{"compound": "Mg2BaSi2", "space_group": "I4/mmm, no. 139", "system": "structure optimized with r2SCAN", "method": "r²SCAN + spin-orbit coupling + Boltzmann transport with a constant relaxation time", "remark": "the same calculation in r2SCAN missed its lab check on Hall coefficients for a constant mean free path", "ordinary weak-field Hall coefficient at 295 K (negative if electron-like) (field along a) [×10⁻¹⁰ m³/C]": 29.7, "ordinary weak-field Hall coefficient at 295 K (negative if electron-like) (field along c) [×10⁻¹⁰ m³/C]": -6.57, "ordinary weak-field Hall coefficient at 295 K (negative if electron-like) (averaged over directions) [×10⁻¹⁰ m³/C]": 17.6}
{"compound": "Ni4Hf3Ge4", "space_group": "Immm, no. 71", "system": "r2SCAN-optimized geometry with lattice parameters a < b < c", "method": "LAK + Boltzmann transport with a constant relaxation time", "remark": "the same calculation in r2SCAN missed its lab check on Hall coefficients for a constant mean free path; so anisotropic that a polycrystal's value can lie far from the mean", "ordinary weak-field Hall coefficient at 295 K (negative if electron-like) (field along a) [×10⁻¹⁰ m³/C]": 42.6, "ordinary weak-field Hall coefficient at 295 K (negative if electron-like) (field along b) [×10⁻¹⁰ m³/C]": -0.325, "ordinary weak-field Hall coefficient at 295 K (negative if electron-like) (field along c) [×10⁻¹⁰ m³/C]": 51.6, "ordinary weak-field Hall coefficient at 295 K (negative if electron-like) (averaged over directions) [×10⁻¹⁰ m³/C]": 31.3}
{"compound": "YCoGe2", "space_group": "Cmcm", "system": "r2SCAN structure, axes c < a < b", "method": "PBEsol + Boltzmann transport with a constant relaxation time", "remark": "the same calculation in r2SCAN missed its lab check on Hall coefficients for a constant mean free path; so anisotropic that a polycrystal's value can lie far from the mean", "ordinary weak-field Hall coefficient at 295 K (negative if electron-like) (field along a) [×10⁻¹⁰ m³/C]": 2.88, "ordinary weak-field Hall coefficient at 295 K (negative if electron-like) (field along b) [×10⁻¹⁰ m³/C]": 0.579, "ordinary weak-field Hall coefficient at 295 K (negative if electron-like) (field along c) [×10⁻¹⁰ m³/C]": 1.38, "ordinary weak-field Hall coefficient at 295 K (negative if electron-like) (averaged over directions) [×10⁻¹⁰ m³/C]": 1.61}
{"compound": "PdBa2P3", "space_group": "P21/c, no. 14", "system": "r2SCAN-optimized geometry with lattice parameters a < b < c", "method": "PBEsol + Boltzmann transport with a constant mean free path", "remark": "the same calculation in r2SCAN missed its lab check; without dispersion, so weakly bound layers or chains may lie too far apart; a component's sign depends on the scattering that is assumed; so anisotropic that a polycrystal's value can lie far from the mean", "ordinary weak-field Hall coefficient at 295 K (negative if electron-like) (averaged over directions) [×10⁻¹⁰ m³/C]": 1.21}
{"compound": "Ga9Pt2Y3", "space_group": "Immm, no. 71", "system": "r2SCAN-optimized geometry with lattice parameters a < b < c", "method": "r²SCAN + Boltzmann transport with a constant relaxation time", "remark": "this method missed its lab check on Hall coefficients for a constant mean free path; a component's sign depends on the scattering that is assumed; so anisotropic that a polycrystal's value can lie far from the mean", "ordinary weak-field Hall coefficient at 295 K (negative if electron-like) (field along a) [×10⁻¹⁰ m³/C]": 1.01, "ordinary weak-field Hall coefficient at 295 K (negative if electron-like) (field along b) [×10⁻¹⁰ m³/C]": 1.80, "ordinary weak-field Hall coefficient at 295 K (negative if electron-like) (field along c) [×10⁻¹⁰ m³/C]": 0.481, "ordinary weak-field Hall coefficient at 295 K (negative if electron-like) (averaged over directions) [×10⁻¹⁰ m³/C]": 1.10}
{"compound": "Tl9Pd13", "space_group": "P-3m1, no. 164", "system": "structure optimized with r2SCAN", "method": "r²SCAN + Boltzmann transport with a constant mean free path", "remark": "this method missed its lab check; a component's sign depends on the scattering that is assumed; the bands' parts of the mean Hall coefficient nearly cancel, so unequal scattering could change even its sign", "ordinary weak-field Hall coefficient at 295 K (negative if electron-like) (field along a) [×10⁻¹⁰ m³/C]": -4.72, "ordinary weak-field Hall coefficient at 295 K (negative if electron-like) (field along c) [×10⁻¹⁰ m³/C]": 3.87, "ordinary weak-field Hall coefficient at 295 K (negative if electron-like) (averaged over directions) [×10⁻¹⁰ m³/C]": -1.86}
{"compound": "ReLu2C2", "space_group": "Pnma, no. 62", "system": "r2SCAN-relaxed structure, b < a < c", "method": "r²SCAN + Boltzmann transport with a constant relaxation time", "remark": "this method missed its lab check on Hall coefficients for a constant mean free path", "ordinary weak-field Hall coefficient at 295 K (negative if electron-like) (field along a) [×10⁻¹⁰ m³/C]": -4.85, "ordinary weak-field Hall coefficient at 295 K (negative if electron-like) (field along b) [×10⁻¹⁰ m³/C]": 11.2, "ordinary weak-field Hall coefficient at 295 K (negative if electron-like) (field along c) [×10⁻¹⁰ m³/C]": -5.11, "ordinary weak-field Hall coefficient at 295 K (negative if electron-like) (averaged over directions) [×10⁻¹⁰ m³/C]": 0.425}
{"compound": "Sn4P3", "space_group": "R-3m, no. 166", "system": "structure optimized with r2SCAN", "method": "r²SCAN + spin-orbit coupling + Boltzmann transport with a constant mean free path", "remark": "the same calculation in r2SCAN missed its lab check; the mean Hall coefficient's sign depends on the scattering that is assumed", "ordinary weak-field Hall coefficient at 295 K (negative if electron-like) (field along a) [×10⁻¹⁰ m³/C]": 1.95, "ordinary weak-field Hall coefficient at 295 K (negative if electron-like) (field along c) [×10⁻¹⁰ m³/C]": 3.51, "ordinary weak-field Hall coefficient at 295 K (negative if electron-like) (averaged over directions) [×10⁻¹⁰ m³/C]": 2.47}